Calculated properties

According to r²SCAN, Fe14CoAl (Cmmm) has a states at the Fermi level per eV per atom of its element (Fe 3d) of 0.44, a states at the Fermi level per eV per atom of its element (Co 3d) of 0.18 and a states at the Fermi level per eV per atom of its element (Al 3p) of 0.22.
At the r²SCAN level, AgGa2S4 (P-42m) shows a states at the Fermi level per eV per atom of its element (Ag 4d) of 0.56, a states at the Fermi level per eV per atom of its element (Ga 4s) of 0.004, a states at the Fermi level per eV per atom of its element (Ga 4p) of 0.027 and a states at the Fermi level per eV per atom of its element (S 3p) of 0.84.
At the r²SCAN level, Ti<sub>3</sub>V<sub>3</sub>Sn<sub>2</sub> (Pmm2, No. 25) shows a states at the Fermi level per eV per atom of its element (Ti 3d) of 1.15, a states at the Fermi level per eV per atom of its element (V 3d) of 0.80, a states at the Fermi level per eV per atom of its element (Sn 5s) of 0.012 and a states at the Fermi level per eV per atom of its element (Sn 5p) of 0.14.
At the r²SCAN level, Sc<sub>2</sub>CuGa<sub>2</sub> (C2/m, No. 12) shows a states at the Fermi level per eV per atom of its element (Sc 3d) of 0.78, a states at the Fermi level per eV per atom of its element (Cu 3d) of 0.11, a states at the Fermi level per eV per atom of its element (Ga 4s) of 0.013 and a states at the Fermi level per eV per atom of its element (Ga 4p) of 0.29.
According to r²SCAN, Sc<sub>2</sub>MgAu<sub>2</sub>Zn<sub>2</sub>Al (P-4m2, No. 115) has a states at the Fermi level per eV per atom of its element (Sc 3d) of 0.49, a states at the Fermi level per eV per atom of its element (Au 5d) of 0.056, a states at the Fermi level per eV per atom of its element (Zn 3d) of 0.006 and a states at the Fermi level per eV per atom of its element (Al 3p) of 0.21.
At the r²SCAN level, SrCu<sub>2</sub>Al<sub>9</sub> (I4<sub>1</sub>/amd, No. 141) shows a states at the Fermi level per eV per atom of its element (Sr 4d) of 0.37, a states at the Fermi level per eV per atom of its element (Cu 3d) of 0.098 and a states at the Fermi level per eV per atom of its element (Al 3p) of 0.24.
At the r²SCAN level, Bi2IrO6 (Pc) shows a states at the Fermi level per eV per atom of its element (Bi 6s) of 0.015, a states at the Fermi level per eV per atom of its element (Bi 6p) of 0.007, a states at the Fermi level per eV per atom of its element (Ir 5d) of 0.24 and a states at the Fermi level per eV per atom of its element (O 2p) of 0.061.
According to r²SCAN, Y<sub>4</sub>AsP<sub>2</sub> (Cmcm, No. 63) has a states at the Fermi level per eV per atom of its element (Y 4d) of 0.72, a states at the Fermi level per eV per atom of its element (As 4s) of 0.006, a states at the Fermi level per eV per atom of its element (As 4p) of 0.051 and a states at the Fermi level per eV per atom of its element (P 3p) of 0.054.
According to r²SCAN, CaMg<sub>4</sub>Ga<sub>2</sub> (Cmmm, No. 65) has a states at the Fermi level per eV per atom of its element (Ca 3d) of 0.33, a states at the Fermi level per eV per atom of its element (Ga 4s) of 0.056 and a states at the Fermi level per eV per atom of its element (Ga 4p) of 0.52.
At the r²SCAN level, Hf<sub>2</sub>Ni<sub>2</sub>Ga (Cmmm, No. 65) shows a states at the Fermi level per eV per atom of its element (Hf 5d) of 0.78, a states at the Fermi level per eV per atom of its element (Ni 3d) of 0.33, a states at the Fermi level per eV per atom of its element (Ga 4s) of 0.035 and a states at the Fermi level per eV per atom of its element (Ga 4p) of 0.38.
At the r²SCAN level, RhCuGa2 (Cmme) shows a states at the Fermi level per eV per atom of its element (Rh 4d) of 0.20, a states at the Fermi level per eV per atom of its element (Cu 3d) of 0.019, a states at the Fermi level per eV per atom of its element (Ga 4s) of 0.022 and a states at the Fermi level per eV per atom of its element (Ga 4p) of 0.071.
At the r²SCAN level, Cu<sub>2</sub>AuAsSe<sub>4</sub> (I-42m, No. 121) shows a states at the Fermi level per eV per atom of its element (Cu 3d) of 0.13, a states at the Fermi level per eV per atom of its element (Au 5d) of 0.094, a states at the Fermi level per eV per atom of its element (As 4s) of 0.059, a states at the Fermi level per eV per atom of its element (As 4p) of 0.018 and a states at the Fermi level per eV per atom of its element (Se 4p) of 0.17.